First-principles data

## monoclinic Zr4Co4AlGa (space group C2/m)
r2SCAN meta-GGA results
V/N: 15.7 Å³ per atom

## monoclinic CuAgCd4Ga2Se8 (space group Pm)
HSE06 hybrid DFT results
V/N: 26.3 Å³ per atom

## rhombohedral K2PbW2O8 (space group R-3m)
HSE06 hybrid DFT results
V/N: 17.4 Å³ per atom

## orthorhombic YPd3Au4 (space group Immm)
r²SCAN+SOC results
V/N: 17.3 Å³ per atom